DFT results

PBEsol run on tetragonal Ni-Rh compound Ni₄Rh (No. 87) finished: magnetic moment = 0.69 Bohr magnetons per atom
mBEEF run on tetragonal indium rhodium cobalt carbide (InRhCo₂C) (No. 123), keeping the MgRhCo₂C lattice finished: magnetic moment = 0.47 Bohr magnetons per atom
HISS run on Fe8P2Sb5As (Cm) finished: magnetic moment = 1.00 Bohr magnetons per atom
B3PW91 run on cubic Cu₃SrGe₄O₁₂ (No. 204), keeping the SrCu₃Sn₄O₁₂ lattice finished: magnetic moment = 0.15 Bohr magnetons per atom